KCa2InCl6 (R3) by GGA-PBEsol (remark: doubtful) => directional harmonic mean hole mass ⟨1/mh*⟩⁻¹ 2.910 m_e
LuNbS4 (P2/c) by optB88-vdW => directional harmonic mean hole mass ⟨1/mh*⟩⁻¹ 0.442 m_e
ScInWO6 (P-31c) by vdW-DF3-opt1 (remark: doubtful) => directional harmonic mean hole mass ⟨1/mh*⟩⁻¹ 1.455 m_e
NaAlGeO4 (I-4) by r²SCAN (remark: doubtful) => directional harmonic mean hole mass ⟨1/mh*⟩⁻¹ 3.196 m_e
NaBaBi (P4/nmm) by GGA-PBEsol (remark: doubtful: the gap is so narrow that the bands may be inverted) => directional harmonic mean hole mass ⟨1/mh*⟩⁻¹ 0.203 m_e
PbGa2S2Se2 (Cccm) by optB88-vdW => directional harmonic mean hole mass ⟨1/mh*⟩⁻¹ 0.566 m_e
BaSnS3 (R-3c) by r2SCAN+D3(BJ)-ATM => directional harmonic mean hole mass ⟨1/mh*⟩⁻¹ 0.769 m_e
ScInNb2O8 (P2) by TASK (remark: doubtful) => directional harmonic mean hole mass ⟨1/mh*⟩⁻¹ 2.381 m_e
Fr3LuF6 (I4/m) by BEEF-vdW (remark: doubtful) => directional harmonic mean hole mass ⟨1/mh*⟩⁻¹ 3.548 m_e
TiSn2S3Se3 (P3m1) by r2SCAN+D3(BJ) => directional harmonic mean hole mass ⟨1/mh*⟩⁻¹ 0.222 m_e
MgCdZnSe3 (P63mc) by r²SCAN => directional harmonic mean hole mass ⟨1/mh*⟩⁻¹ 0.517 m_e
SnGe3Se4 (Cm) by r2SCAN+rVV10 => directional harmonic mean hole mass ⟨1/mh*⟩⁻¹ 0.736 m_e, highest Γ-point phonon frequency of the simulation cell 246.5 cm-1, energy relative to the composition-weighted average of GeSe and SnSe in their I4/m forms 4.745 meV/atom